Computed values

crystal & symmetry & system & method & result \\
\hline
trigonal GaInTe$_{2}$ & P$\bar{3}$m1 & (0001)-oriented surface & r2SCAN+rVV10 & VBM depth below vacuum 5.2 eV \\
tetragonal FeMgLaSrO$_{5}$ & P4mm & - & HSE06 & site magnetic moment (max.) 3.75 μ_B; saturation magnetization 0.00 T; min(E$_{non}$-FM) − E$_{FM}$ -165 meV per magnetic atom \\